We ran DFT-PBEsol on Ca$_2$MgPd$_2$ (Immm) (remark: not checked against measurements) and found that its product ρλ of resistivity and mean free path (constant mean free path, along a) is 12.7 ×10⁻¹⁶ Ω m², its product ρλ of resistivity and mean free path (constant mean free path, along b) is 13.6 ×10⁻¹⁶ Ω m², its product ρλ of resistivity and mean free path (constant mean free path, along c) is 17.3 ×10⁻¹⁶ Ω m² and its product ρλ of resistivity and mean free path (constant mean free path, averaged over directions) is 14.3 ×10⁻¹⁶ Ω m².
When the reaction P(SiH$_3$)$_3$(g) + e⁻ → P(SiH$_3$)$_2$(g) + SiH$_3$⁻(g) is calculated with B2GP-PLYP-D3(BJ)//ωB97X-D3(BJ) (remark: not checked against measurements), the thermochemical threshold energy at 0 K is 1.89 eV.
We ran HSE06 on r2SCAN geometries on an In atom (bonded to 5 O; 3.22 Å from the defect) at an O vacancy (charge 0; the missing O was bonded to 1 In, 2 Ga and 1 Zn; nearest metals Ga at 1.5 Å, In at 1.9 Å, Zn at 2.0 Å, Ga at 2.4 Å and In at 3.2 Å) in amorphous In-Ga-Zn oxide (In:Ga:Zn = 2:1:3) (remark: such values missed their lab check, which had only other elements; a learned potential made the glass) and found that its quadrupole coupling C_Q of ¹¹⁵In is -289 MHz.
We ran ωB97M-V without VV10//ωB97X-D3(BJ) on gaseous GaCl3(CO) (name: carbonyltrichlorogallium) (remark: not checked against measurements) and found that its mean static electronic polarizability is 12.2 Å³.
When 1,3-dimethylimidazol-2-ylidene adsorbed on Si(100)-(2×1), with one OH and one H on each dimer, and every OH on the same side of the row (coverage 0.85 per nm², intact) is calculated with rev-vdW-DF2//r2SCAN+rVV10 (remark: not checked against measurements; at best metastable, as a reacted form is lower in r2SCAN+rVV10), the adsorption energy (negative if bound) is -1.00 eV.
When the dissociation of adsorbed Zn(C$_2$H$_5$)$_2$F into adsorbed Zn(C$_2$H$_5$)$_2$ and F on Ru(0001) is calculated with harmonic transition-state theory on r2SCAN+rVV10//rev-vdW-DF2 (remark: the same calculation in rev-vdW-DF2 missed its lab check on barriers; only an estimate, as no saddle converged; a reactant or product has no intact minimum; further bonds break past the saddle), the log10 of the forward rate constant in s⁻¹ (200 °C) is 9.6, the log10 of the forward rate constant in s⁻¹ (300 °C) is 10.3 and the log10 of the forward rate constant in s⁻¹ (400 °C) is 10.9.
When a Zn atom (bonded to 5 O; 3.88 Å from the defect) at an O vacancy holding one H (charge +1; as H on metal; the missing O was bonded to 3 In and 1 Ga; nearest metals In at 1.9 Å, In at 2.2 Å, In at 2.6 Å, Ga at 2.7 Å and In at 3.8 Å) in amorphous In-Ga-Zn oxide (In:Ga:Zn = 3:2:1) is calculated with DFT-r2SCAN (remark: such values missed their lab check; a learned potential made the glass), the quadrupole coupling C_Q of ⁶⁷Zn is -22.8 MHz and the field-gradient asymmetry η is 0.85.
We ran DFT-r2SCAN on iridium in an interstitial position (Ir$_{\mathrm{i}}$) in monoclinic HfO$_2$ (P2$_1$/c) (ground-state configuration in each charge state) (remark: the supercell may bias an open shell's anisotropy; not checked against measurements) and found that its slope of the formation energy with tensile biaxial strain in the (001) plane (charge +2, Fermi level at the valence band top) is -167 meV/% and its slope of the formation energy with tensile strain under uniaxial stress along [100] (charge +2, Fermi level at the valence band top) is -48 meV/%.
When MoO(OH)_ads → MoO$_2$_ads + H_ads on silicon-terminated tetragonal MoSi$_2$(112) is calculated with RPBE//rev-vdW-DF2, the activation barrier from the adsorbed reactant is 0.95 eV.
We ran TASK on Mg replacing In, plus added H, near the interface of an amorphous HfO$_2$ layer on amorphous In$_2$O$_3$ (depth in a-In$_2$O$_3$ = 3.0 Å, relative to interface 1) (remark: one site in one model; a metastable level in HSE06; the glass itself may hold the carrier; its depth differs with its charge; the same calculation in HSE06 missed its lab check) and found that its transition level above valence band of amorphous In2O3 (+2/+1) is 0.21 eV.
When a free-standing 0.68 nm thick (110) film of WSi$_2$ (I4/mmm) (3 ML thick) is calculated with DFT-r2SCAN, the relaxed interlayer spacing (layers 1 and 2 from the top) is 2.259 Å and the relaxed interlayer spacing (layers 2 and 3 from the top) is 2.259 Å.
When a free-standing 0.71 nm thick (10-10) film of Os (P63/mmc) (6 atomic layers, both faces Os-terminated and cut 0.79 Å above the next layer, 300 K, current along [1-210]) is calculated with PBEsol on rescaled r2SCAN geometries (remark: not checked against measurements; functionals differ widely on its moments), the ballistic conductance per width (Fermi level shifted by -0.2 eV) is 15.1 G₀/nm, the ballistic conductance per width (Fermi level shifted by -0.1 eV) is 16.3 G₀/nm, the ballistic conductance per width (Fermi level shifted by +0.1 eV) is 14.0 G₀/nm and the ballistic conductance per width (Fermi level shifted by +0.2 eV) is 13.3 G₀/nm.
We ran a collision-limit estimate on r2SCAN-D4//PBE0-D3(BJ) on the gas-phase reaction AlH3(NMe3) → AlH2(NMe3) + H (remark: not checked against measurements) and found that its log10 of an upper bound on the high-pressure rate constant in s⁻¹ (200 °C) is -21.7, its log10 of an upper bound on the high-pressure rate constant in s⁻¹ (300 °C) is -14.9 and its log10 of an upper bound on the high-pressure rate constant in s⁻¹ (400 °C) is -10.2.
We ran ωB97M-V//ωB97X-D3(BJ) on gaseous Sn(acac)2 (name: bis(acetylacetonato)tin) and found that its change in the cation's energy on relaxing from the neutral's geometry is -0.91 eV.
When the (100) surface of NiAl (Pm$\bar{3}$m) (17.2 Å slab model cleaved along a stepped path, 2.86 Å by 5.72 Å cell, Ni atom 1.32 Å deeper than the atom nearest the vacuum) is calculated with DFT-r2SCAN (remark: r2SCAN probably overstates the clean faces' magnetism), the Bader charge is -1.53 e and the shortest Ni-Al distance is 2.411 Å.
When the gas-phase reaction Si(NCO)(NMe2)3 → Si(NMe2)3 + NCO is calculated with a collision-limit estimate on PBE0-D3(BJ) (remark: not checked against measurements), the log10 of an upper bound on the high-pressure rate constant in s⁻¹ (200 °C) is -37.8, the log10 of an upper bound on the high-pressure rate constant in s⁻¹ (300 °C) is -27.8 and the log10 of an upper bound on the high-pressure rate constant in s⁻¹ (400 °C) is -20.8.